DFT results

When Ag11CuSn3Sb [Pmm2] is calculated with DFT-LDA, the density of electronic states g(E) within roughly 0.4 eV on either side of the Fermi level is 0.265 states/eV per atom.

We ran HSE on a Si atom occupying a C lattice site in orthorhombic Mo2C (25% Si) and found that its density of electronic states g(E) within roughly 0.4 eV on either side of the Fermi level is 0.465 states/eV per atom.

When Cd substituting for Ca (3-fold site) in Ca8Pt5Au [I-4] (1 in 16) is calculated with TM, the density of electronic states g(E) within roughly 0.4 eV on either side of the Fermi level is 0.397 states/eV per atom.

When a neutral Ni-on-La antisite (7-fold site) in La4Ni3Pb4 [R3] (33-atom cell) is calculated with HSE, the density of electronic states g(E) within roughly 0.4 eV on either side of the Fermi level is 0.502 states/eV per atom.

When Y2Ni4Ge3Si [P-4m2] is calculated with HSE, the density of electronic states g(E) within roughly 0.4 eV on either side of the Fermi level is 0.382 states/eV per atom.

We ran GGA-PBEsol on an Al atom occupying a Co lattice site (next to 6 Co, 3 Cu and 3 Ni) in Co4NiCu [R3] (1 in 16) and found that its density of electronic states g(E) within roughly 0.4 eV on either side of the Fermi level is 1.045 states/eV per atom, its spin polarization ratio near the Fermi energy is -61.56 % and its largest local spin magnetic moment μ_spin is 1.656 μB.

When a neutral Cu-on-S antisite in LaCu2Bi2S2O4 [I4/mmm] (33-atom cell) is calculated with r²SCAN+D3(BJ)-ATM, the density of electronic states g(E) within roughly 0.4 eV on either side of the Fermi level is 0.313 states/eV per atom.

We ran SCAN+rVV10 on Y2GaAu [Amm2] and found that its density of electronic states g(E) within roughly 0.4 eV on either side of the Fermi level is 0.677 states/eV per atom.

We ran OFR2 on Fe4Co2SnSi [P-4m2] and found that its density of electronic states g(E) within roughly 0.4 eV on either side of the Fermi level is 0.656 states/eV per atom, its spin polarization ratio near the Fermi energy is -10.92 % and its largest local spin magnetic moment μ_spin is 2.782 μB.

When Ta2VMn3 [P63/mmc] is calculated with r²SCAN (remark: doubtful), the density of electronic states g(E) within roughly 0.4 eV on either side of the Fermi level is 0.781 states/eV per atom, the spin polarization ratio near the Fermi energy is 26.11 % and the largest local spin magnetic moment μ_spin is 2.180 μB.

We ran HSE on a neutral Bi-on-Zn antisite in Ti6ZnBi [Pm-3] (32-atom cell) and found that its density of electronic states g(E) within roughly 0.4 eV on either side of the Fermi level is 1.041 states/eV per atom.

When SrMgInAl2 [Imm2] is calculated with rev-vdW-DF2, the density of electronic states g(E) within roughly 0.4 eV on either side of the Fermi level is 0.283 states/eV per atom.